Computed values

* K6Na6BiP3 (potassium sodium bismuth phosphide) in Cm: r2SCAN mean distance from the P site to its 11 nearest neighbours 3.321 Å